Computed values

## cubic yttrium oxide, Ca_Y–Ca_Y center, charge -1, spin 1/2, on the Y site with 6 O at a mean 2.28 Å and the Y site with 6 O at a mean 2.28 Å, about C1 symmetry, nucleus: Y with 6 O at 2.23 to 2.32 Å, 2.32 Å from the atom with the most spin
DFT-HSE06 results
remark: this charge is never the stable one; the isotropic part lacks core polarization
principal ⁸⁹Y hyperfine value (smallest in size): 6.95 MHz
principal ⁸⁹Y hyperfine value (middle in size): 7.33 MHz
principal ⁸⁹Y hyperfine value (largest in size): 7.46 MHz